Simulation summary

Compound; Symmetry; Case; Theory; Remark; Density of states within about 0.4 eV of the Fermi level [states/eV per atom]
ZrN; P63/mmc; C substituting for N, under +0.8% of biaxial strain in the (0001) plane, 1 in 18; vdW-DF-C09; -; 0.261
Pt; -; neutral point defect N_i, periodic cell with 27 atoms; r²SCAN; doubtful; 1.235
TaSnS3Se; Pm; Sb substituting for Sn, 1 in 4; rev-vdW-DF2; -; 0.280
HfTa3C4; Pm-3m; neutral point defect V_Ta, periodic cell with 32 atoms; r²SCAN; doubtful; 0.231
Hf2Zr2Nb2C3N3; Pm; -; PBE; -; 0.267
HfZr7N8; I4/mmm; Sn substituting for Zr (site 3 of 3), 14.3% Sn; WC; -; 0.316
LiFeP; P4/nmm; Sb substituting for P, 25% Sb; PBEsol; -; 0.558
In3AsSb2; P3m1; -; SCAN; doubtful; 0.044